DFT results

## monoclinic LaSBr (lanthanum sulfide bromide) [P2₁/c, no. 14]
r2SCAN+D4 results
density: 4.68 g/cm³
energy above competing phases: -9 meV/atom
measured: LaSBr (CeSI type, orthorhombic, Pbca): density = 4.72 g/cm³ (X-ray density)

## cubic BeAu [Pm3̄m, no. 221]
DFT (r2SCAN) results
density: 13.38 g/cm³
energy above competing phases: 33 meV/atom
cohesive energy: 3.71 eV/atom
states at Fermi level: 0.22 per eV per atom

## monoclinic InTlCl₆ [C2/m, no. 12]
r2SCAN+rVV10 results
density: 4.21 g/cm³
cohesive energy: 2.78 eV/atom

## alpha-sodium thiophosphate
DFT (r2SCAN) results
density: 2.22 g/cm³
energy above competing phases: -46 meV/atom
cohesive energy: 3.36 eV/atom
measured: Na3PS4 (cubic, I-43m): density = 2.2 g/cm³ (approximate value)